Calculations on the reaction NiCp(NO)* → Ni(cyclo[CCHCHCHCH])(NO)* + H* on Ni/Si-terminated NiSi(111) precovered with 2.6 Si per nm² (1.16 nm² cell) with r²SCAN+rVV10//rev-vdW-DF2 (remark: the same calculation in rev-vdW-DF2 missed its lab check on clean surfaces' barriers; an adsorbed state may be short-lived) yield an activation energy from the adsorbed reactant of 1.42 eV.
Calculations on the point defect Ge_Y in cubic yttria (charge 0, spin 1/2, on the Y site with 6 O at a mean 2.28 Å, about C3 symmetry, nucleus: O with 1 Ge at 1.89 Å and 3 Y at 2.35 to 2.46 Å, 1.89 Å from the atom with the most spin, mean of 3 alike) with r²SCAN on HSE06 geometries (remark: this charge is never the stable one; in a test radical the isotropic part was over 25% off the all-electron value) yield an isotropic ¹⁷O hyperfine constant A_iso of -52.2 MHz and a ¹⁷O anisotropic HFCC A_aniso (A∥ = A_iso + 2A_aniso) of -13.4 MHz.